compound, symmetry, functional, electronic density of states near the Fermi level (within about 0.2 eV) [states/eV per atom]
Co2 Pd1 Pt1 Si2, P4mm, r²SCAN, 0.692